Calculated properties

## 2H-WS2 (P63/mmc)
derived from HSE06, and from the study of doping limits (r²SCAN+rVV10, against HSE06's band edges) results
doping-limit window width: 4.88 eV

## TlGaTi4O10 (No. 87)
derived from HSE06, and from the study of doping limits (r²SCAN, against HSE06's band edges) results
doping-limit window width: 0.87 eV

## HgBeS2 (No. 122)
derived from HSE06, and from the study of doping limits (r²SCAN, against HSE06's band edges) results
doping-limit window width: 1.94 eV

## CuGe12Si16P3 (No. 1)
derived from HSE06, and from the study of doping limits (r²SCAN, against HSE06's band edges) results
doping-limit window width: -0.88 eV

## Cd2OSe (No. 122)
derived from HSE06, and from the study of doping limits (r²SCAN, against HSE06's band edges) results
doping-limit window width: 2.38 eV

## Al3SbTe3 (Cm)
derived from HSE06, and from the study of doping limits (r²SCAN+rVV10, against HSE06's band edges) results
doping-limit window width: 0.73 eV

## Li3Ga3SiTe4Se4 (P2)
derived from HSE06, and from the study of doping limits (r²SCAN+rVV10, against HSE06's band edges) results
doping-limit window width: 0.72 eV

## CuAl5TeS7 (No. 164)
derived from HSE06, and from the study of doping limits (r²SCAN+rVV10, against HSE06's band edges) results
doping-limit window width: 1.09 eV

## LiP3H2 (No. 9)
derived from HSE06, and from the study of doping limits (r²SCAN, against HSE06's band edges) results
doping-limit window width: 1.45 eV

## AlSi29C29N (No. 157)
derived from HSE06, and from the study of doping limits (r²SCAN, against HSE06's band edges) results
doping-limit window width: 0.57 eV

## LiMg2InTe4 (No. 121)
derived from HSE06, and from the study of doping limits (r²SCAN+rVV10, against HSE06's band edges) results
doping-limit window width: 0.95 eV

## Mg5InAl9Te20 (No. 1)
derived from HSE06, and from the study of doping limits (r²SCAN+rVV10, against HSE06's band edges) results
doping-limit window width: 0.45 eV

## Li2MgSiTe4 (No. 31)
derived from HSE06, and from the study of doping limits (r²SCAN, against HSE06's band edges) results
doping-limit window width: 0.70 eV

## InAsSe3 (No. 36)
derived from HSE06, and from the study of doping limits (r²SCAN+rVV10, against HSE06's band edges) results
doping-limit window width: 0.94 eV

## LiAgZn4Al2O8 (No. 4)
derived from HSE06, and from the study of doping limits (r²SCAN, against HSE06's band edges) results
doping-limit window width: 0.69 eV

## AgMg6GaS8 (No. 8)
derived from HSE06, and from the study of doping limits (r²SCAN, against HSE06's band edges) results
doping-limit window width: 0.90 eV

## Al17P18H3 (No. 8)
derived from HSE06, and from the study of doping limits (r²SCAN, against HSE06's band edges) results
doping-limit window width: 0.58 eV

## titanium(IV) sulfide (TiS2) (No. 166)
derived from HSE06, and from the study of doping limits (r²SCAN+rVV10, against HSE06's band edges) results
doping-limit window width: 0.78 eV

## MgSi2B12 (No. 8)
derived from HSE06, and from the study of doping limits (r²SCAN, against HSE06's band edges) results
doping-limit window width: 0.33 eV

## Ag2CdSiS4 (Pc)
derived from HSE06, and from the study of doping limits (r²SCAN, against HSE06's band edges) results
doping-limit window width: 1.21 eV

## MgGa2GeP4 (No. 82)
derived from HSE06, and from the study of doping limits (r²SCAN, against HSE06's band edges) results
doping-limit window width: 0.19 eV

## VO2Br (No. 11)
derived from HSE06, and from the study of doping limits (r²SCAN+rVV10, against HSE06's band edges) results
doping-limit window width: 1.83 eV

## Na4ZnWN4 (No. 23)
derived from HSE06, and from the study of doping limits (r²SCAN, against HSE06's band edges) results
doping-limit window width: 1.48 eV

## Y5AgSe8 (No. 12)
derived from HSE06, and from the study of doping limits (r²SCAN, against HSE06's band edges) results
doping-limit window width: 0.46 eV

## Li4CdGe2TeSe6 (No. 9)
derived from HSE06, and from the study of doping limits (r²SCAN+rVV10, against HSE06's band edges) results
doping-limit window width: 0.66 eV

## Li2MgSnSe4 (No. 82)
derived from HSE06, and from the study of doping limits (r²SCAN+rVV10, against HSE06's band edges) results
doping-limit window width: 1.15 eV

## SbAsI6 (R3)
derived from HSE06, and from the study of doping limits (r²SCAN+rVV10, against HSE06's band edges) results
doping-limit window width: 0.92 eV

## Mg3Ga2Se6 (No. 5)
derived from HSE06, and from the study of doping limits (r²SCAN, against HSE06's band edges) results
doping-limit window width: 1.03 eV

## Li4ZnGe2Te3S4 (C2)
derived from HSE06, and from the study of doping limits (r²SCAN+rVV10, against HSE06's band edges) results
doping-limit window width: 0.37 eV

## MgSnP2 (No. 33)
derived from HSE06, and from the study of doping limits (r²SCAN, against HSE06's band edges) results
doping-limit window width: 1.29 eV

## NaMg3Ga3Te8 (No. 81)
derived from HSE06, and from the study of doping limits (r²SCAN, against HSE06's band edges) results
doping-limit window width: 0.67 eV

## AgZnGaS3 (No. 20)
derived from HSE06, and from the study of doping limits (r²SCAN, against HSE06's band edges) results
doping-limit window width: 1.25 eV